DFT results

Q: What does rev-vdW-DF2//r²SCAN+rVV10 give for an inhibitor layer of hexanethiol (bound by HexSH → C6H13S* + ½ H2) on bare TiN(100) (1.78 nm² cell) (remark: r2SCAN+rVV10 missed its lab check on layers' densities and losses)?
A: The reaction energy per added molecule (from 0 to 0.6 per nm²) is -1.51 eV, the reaction energy per added molecule (from 0.6 to 1.1 per nm²) is -1.63 eV, the reaction energy per added molecule (from 1.1 to 1.7 per nm²) is -1.62 eV, the reaction energy per added molecule (from 1.7 to 2.2 per nm²) is -1.76 eV, the reaction energy per added molecule (from 2.2 to 3.4 per nm²) is -1.38 eV and the reaction energy per added molecule (from 3.4 to 3.9 per nm²) is -1.38 eV.

Q: What does optB88-vdW on rev-vdW-DF2 geometries give for an ordered monolayer of the carboxylic acid C11H5F17O2 (R-COOH → RCOO* + ½ H2, R = 1H,1H,2H,2H-perfluorodecyl) on unmodified molybdenum (110) (remark: not checked against measurements; a small difference, which magnifies errors; at one density or more, a carboxylate has bent over, and binds through its carbon too)?
A: The reaction energy per added molecule (on going from 2.38 to 2.86 per nm², negative if favourable) is -3.1 eV and the reaction energy per added molecule (on going from 2.86 to 3.58 per nm², negative if favourable) is -3.4 eV.

Task: estimate the optB88-vdW//r²SCAN+rVV10 result for an inhibitor layer of aniline (bound by aniline + OH* → C6H6N* + H2O) on amorphous HfO2 with 6.7 OH/nm² (1.19 nm² cell) (remark: r2SCAN+rVV10 missed its lab check on layers' densities and losses; one patch of a glass that a learned potential made).
Answer: reaction energy per added molecule (from 0 to 0.8 per nm²) 0.24 eV, reaction energy per added molecule (from 0.8 to 1.7 per nm²) 0.17 eV, reaction energy per added molecule (from 1.7 to 2.5 per nm²) 0.20 eV and reaction energy per added molecule (from 2.5 to 3.3 per nm²) 0.17 eV

Q: What does rev-vdW-DF2 give for an ordered monolayer of the carboxylic acid C9H18O2 (R-COOH → RCOO* + ½ H2, R = octyl) on unmodified tungsten (110) (remark: not checked against measurements; a small difference, which magnifies errors; at one density or more, a carboxylate has bent over, and binds through its carbon too)?
A: The reaction energy per added molecule (on going from 3.54 to 4.04 per nm², negative if favourable) is -1.6 eV and the reaction energy per added molecule (on going from 4.04 to 4.72 per nm², negative if favourable) is -3.0 eV.

Q: What does r²SCAN+rVV10 give for an inhibitor layer of hexanethiol (bound by HexSH → C6H13S* + ½ H2) on bare Ru(0001) (1.57 nm² cell) (remark: this method missed its lab check on layers' densities and losses)?
A: The reaction energy per added molecule (from 0 to 0.6 per nm²) is -3.20 eV, the reaction energy per added molecule (from 0.6 to 1.3 per nm²) is -3.17 eV, the reaction energy per added molecule (from 1.3 to 1.9 per nm²) is -3.23 eV, the reaction energy per added molecule (from 1.9 to 2.5 per nm²) is -2.53 eV, the reaction energy per added molecule (from 2.5 to 3.2 per nm²) is -2.17 eV and the reaction energy per added molecule (from 3.2 to 3.8 per nm²) is -2.58 eV.

Q: What does r²SCAN+rVV10 give for an inhibitor layer of imidazole (bound by imidazole → C3H3N2* + ½ H2) on bare Cu(111) slab (1.48 nm² cell) (remark: this method missed its lab check on layers' densities and losses)?
A: The reaction energy per added molecule (from 4 to 4.7 per nm²) is -0.55 eV, the reaction energy per added molecule (from 4.7 to 5.4 per nm²) is -0.65 eV, the reaction energy per added molecule (from 5.4 to 6.1 per nm²) is -0.37 eV and the reaction energy per added molecule (from 6.1 to 6.7 per nm²) is 1.39 eV.

Q: What does rev-vdW-DF2//r²SCAN+rVV10 give for an inhibitor layer of 1,2,4-triazole (bound by triazole + OH* → C2H2N3* + H2O) on amorphous SiO2 with 4.1 OH/nm² (1.45 nm² cell) (remark: r2SCAN+rVV10 missed its lab check on layers' densities and losses; one patch of a glass that a learned potential made; the slab has a lower form; this layer may not form)?
A: The reaction energy per added molecule (from 0 to 0.7 per nm²) is 0.05 eV, the reaction energy per added molecule (from 0.7 to 1.4 per nm²) is 0.64 eV, the reaction energy per added molecule (from 1.4 to 2.1 per nm²) is 0.32 eV and the reaction energy per added molecule (from 2.1 to 2.8 per nm²) is 0.64 eV.

Q: What does rev-vdW-DF2 give for an ordered monolayer of the alcohol C10H5F17O (R-OH → RO* + H*, R = 1H,1H,2H,2H-perfluorodecyl, H* on a surface anion) on α-Al2O3 (surface orientation (0001), no adsorbates) (remark: not checked against measurements; a small difference, which magnifies errors)?
A: The reaction energy per added molecule (on going from 2.56 to 3.41 per nm², negative if favourable) is -2.0 eV.

Task: estimate the optB88-vdW//r²SCAN+rVV10 result for an inhibitor layer of aniline (bound by aniline + OH* → C6H6N* + H2O) on Cu2O(100) with 5.6 bridging OH per 100 Å² (model for the native oxide on copper) (1.43 nm² cell) (remark: r2SCAN+rVV10 missed its lab check on layers' densities and losses).
Answer: reaction energy per added molecule (from 4.2 to 4.9 per nm²) 0.18 eV

Q: What does optB88-vdW//r²SCAN+rVV10 give for an inhibitor layer of butanethiol (bound by BuSH + NH2* → C4H9S* + NH3) on dimerized Si(100)-(2×1) slab bearing one NH2 per dimer along one side of the row and one H per dimer along the other (1.18 nm² cell) (remark: r2SCAN+rVV10 missed its lab check on layers' densities and losses; this layer may not form)?
A: The reaction energy per added molecule (from 0 to 0.8 per nm²) is -0.74 eV, the reaction energy per added molecule (from 0.8 to 1.7 per nm²) is -0.78 eV, the reaction energy per added molecule (from 1.7 to 2.5 per nm²) is -0.68 eV and the reaction energy per added molecule (from 2.5 to 3.4 per nm²) is -0.60 eV.

Q: What does r²SCAN+rVV10 on rev-vdW-DF2 geometries give for an ordered monolayer of the sulfonic acid C4H10O3S (R-SO3H → RSO3* + H*, R = butyl, H* on a surface anion) on bare anatase TiO2(101) slab (remark: not checked against measurements; a small difference, which magnifies errors)?
A: The reaction energy per added molecule (on going from 2.58 to 3.45 per nm², negative if favourable) is -2.0 eV and the reaction energy per added molecule (on going from 3.45 to 5.17 per nm², negative if favourable) is -1.2 eV.

Q: What does rev-vdW-DF2//r²SCAN+rVV10 give for an inhibitor layer of 1,2,4-triazole (bound by triazole + NH2* → C2H2N3* + NH3) on a-Si3N4 slab terminated by NH2 (4.3 nm⁻²) and NH (4.3 nm⁻²) (1.16 nm² cell) (remark: r2SCAN+rVV10 missed its lab check on layers' densities and losses; one patch of a glass that a learned potential made; the slab has a lower form; this layer may not form)?
A: The reaction energy per added molecule (from 0 to 0.9 per nm²) is -0.49 eV, the reaction energy per added molecule (from 0.9 to 1.7 per nm²) is -0.35 eV, the reaction energy per added molecule (from 1.7 to 2.6 per nm²) is -0.10 eV, the reaction energy per added molecule (from 2.6 to 3.4 per nm²) is 0.04 eV and the reaction energy per added molecule (from 3.4 to 4.3 per nm²) is 0.15 eV.

Task: estimate the r²SCAN+rVV10 on rev-vdW-DF2 geometries result for an ordered monolayer of the carboxylic acid C9H18O2 (R-COOH → RCOO* + H*, R = octyl, H* on a surface anion) on unmodified ZrO2(-111) in the monoclinic phase (remark: not checked against measurements; a small difference, which magnifies errors).
Answer: reaction energy per added molecule (on going from 2.25 to 4.51 per nm², negative if favourable) -2.1 eV

Q: What does BEEF-vdW on rev-vdW-DF2 geometries give for an ordered monolayer of the thiol C2H6S (R-SH → RS* + ½ H2, R = ethyl) on bare Ag(111) (remark: not checked against measurements; without the metal adatoms that real thiolates bind; a small difference, which magnifies errors)?
A: The reaction energy per added molecule (on going from 3.97 to 4.63 per nm², negative if favourable) is -0.5 eV and the reaction energy per added molecule (on going from 4.63 to 5.56 per nm², negative if favourable) is 0.4 eV.

Q: What does r²SCAN+rVV10 on rev-vdW-DF2 geometries give for an ordered monolayer of the phosphonic acid C6H7O3P (R-PO(OH)2 → RPO3H* + ½ H2, R = phenyl) on unmodified tantalum (110) (remark: not checked against measurements; a small difference, which magnifies errors; at one density or more, a proton has passed between the heads, so the equation gives their average form)?
A: The reaction energy per added molecule (on going from 4.35 to 5.21 per nm², negative if favourable) is -2.6 eV.

Q: What does RPBE//r²SCAN+rVV10 give for an inhibitor layer of ethanol (bound by EtOH → C2H5O* + ½ H2) on bare Pt(111) slab (1.67 nm² cell) (remark: r2SCAN+rVV10 missed its lab check on layers' densities and losses)?
A: The reaction energy per added molecule (from 3.6 to 4.2 per nm²) is 1.08 eV and the reaction energy per added molecule (from 4.2 to 4.8 per nm²) is 1.49 eV.

Task: estimate the rev-vdW-DF2 result for an ordered monolayer of the carboxylic acid C19H38O2 (R-COOH → RCOO* + H*, R = octadecyl, H* on a surface anion) on unmodified WO3(001) in the monoclinic phase (remark: not checked against measurements; a small difference, which magnifies errors; at one density or more, protons moved, so the layer isn't quite the equation's product).
Answer: reaction energy per added molecule (on going from 1.84 to 3.69 per nm², negative if favourable) -2.9 eV